{"compound": "SnSb2Te (10-17)", "space_group": "R3m", "method": "r2SCAN+rVV10", "E_surf [J m⁻²]": 0.4}
{"compound": "ScSbSe", "space_group": "P4/nmm", "method": "the bands' velocities (r2SCAN, with PBEsol's spin-orbit correction)", "ħω_p (r2SCAN, incl. any SOC correction) [eV]": 4.97}
{"compound": "YAg3OBr3Cl", "space_group": "P4/nmm", "method": "DFT-r2SCAN", "K0 [GPa]": 41}
{"compound": "WSe2", "space_group": "P63/mmc", "method": "HSE06+D3", "optical dielectric constant": 12.21, "minimum optical phonon frequency at q = 0 [cm-1]": 32, "maximum phonon frequency ω_max at Γ (with NAC) [cm-1]": 329}
{"compound": "CaTiSiO5", "space_group": "C2/c", "method": "r2SCAN with independent particles and HSE06's gap, at 589 nm", "birefringence at 589 nm (if below the direct band gap)": 0.181, "real part of the refractive index at 589 nm (provided the direct gap exceeds the photon energy)": 1.98}
{"compound": "Mo2O3(PO4)2", "space_group": "Cm", "method": "r2SCAN+U", "formation enthalpy [eV per atom]": -2.1}
{"compound": "Mg3Al4C4Se", "space_group": "R-3m", "method": "DFT-r2SCAN", "theoretical band gap Eg [eV]": 1.2}
{"compound": "CoCuAl3", "space_group": "P-3m1", "method": "DFT-r2SCAN", "modulus of elasticity in shear [GPa]": 93, "E-modulus [GPa]": 227}
{"compound": "LiAl3GeSb2", "space_group": "Imm2", "system": "start: r²SCAN", "method": "G₀W₀@r2SCAN", "lowest direct r2SCAN+G0W0 bandgap [eV]": 1.74, "ΔEg (direct minus fundamental, G0W0 from r²SCAN) [eV]": 0.41}
{"compound": "Nb3V3O8", "space_group": "P2/m", "method": "r2SCAN+U", "cell volume per atom [A^3/atom]": 11}
{"compound": "BaMo2O4", "space_group": "Pnma", "method": "r2SCAN+U", "cell volume per atom [A^3/atom]": 14}
{"compound": "Tl2Ba2Mg11Sb2F34", "space_group": "P-1", "method": "DFT-r2SCAN", "ρ [g/cm^3]": 4.54, "signed distance to the hull of all other phases (positive above) [meV/atom]": 36, "cohesive energy [eV per atom]": 4.71}
{"compound": "Cd4BeTe5", "space_group": "I-4m2", "method": "r2SCAN+rVV10", "net magnetization [μ_B/atom]": 0.0}
{"compound": "Ga2Ge3O9", "space_group": "Cm", "method": "DFT-HSE06", "cell volume per atom [A^3/atom]": 11}
{"compound": "Na2YScSe4", "space_group": "R-3m", "method": "r2SCAN with the gap of HSE06, with independent particles", "thin-film extinction coefficient (k) at λ = 193 nm": 1.48, "n (film, λ = 193 nm)": 2.35}
{"compound": "AlSbO4", "space_group": "Cmmm", "system": "temperature: 300", "method": "DFT-HSE06", "lattice contribution to the thermal conductivity at room temperature, maximum over all directions (Boltzmann transport, HSE06) [W m-1 K-1]": 58.29, "orientation-averaged phonon thermal conductivity at room temperature excluding phonon-isotope scattering (BTE with the HSE06 hybrid functional) [W m-1 K-1]": 43.75, "fraction of the scattering of heat-carrying phonons arising from four-phonon (4ph) processes in an HSE06 Boltzmann transport calculation at room temperature [%]": 2.6, "thermal-conductivity-weighted median phonon mean free path at room temperature from HSE06 BTE calculations [nm]": 70.4, "300 K lattice thermal conductivity (LTC) along a from the Peierls–Boltzmann equation using HSE06 [W m-1 K-1]": 26.15, "κ_lat along the b axis at room temperature from the phonon Boltzmann equation in HSE06 [W m-1 K-1]": 45.44}
{"compound": "Al2SnSe", "space_group": "I-42d", "system": "(112) surface", "method": "DFT-r2SCAN", "remark": "may be polar", "E_surf [J m⁻²]": 0.6}
{"compound": "Sr2CuNiO4", "space_group": "Amm2", "method": "r2SCAN+U", "net magnetization [μ_B/atom]": 0.0}
{"compound": "ReOs3", "space_group": "P63/mmc", "method": "DFT-r2SCAN", "net magnetization [μ_B/atom]": 0.0}
{"compound": "CaAg11Al", "space_group": "C2/m", "method": "DFT-r2SCAN", "phonon-limited resistivity at room temperature along the most conductive direction (r2SCAN) [μΩ·cm]": 9.11}
{"compound": "Ag2Ti2VO6(PO4)", "space_group": "Pna21", "method": "DFT-HSE06", "theoretical direct gap Eg^dir [eV]": 3.56}
{"compound": "Mg6Pt3Sn (001)", "space_group": "P4/mmm", "method": "DFT-r2SCAN", "vacuum work function [eV]": 4.5}
{"compound": "GeSi4", "space_group": "Pnma", "method": "HSE06+D3", "net magnetization [μ_B/atom]": 0.0}
{"compound": "LiScRhH6", "space_group": "F-43m", "method": "DFT-r2SCAN", "theoretical band gap Eg [eV]": 0.0}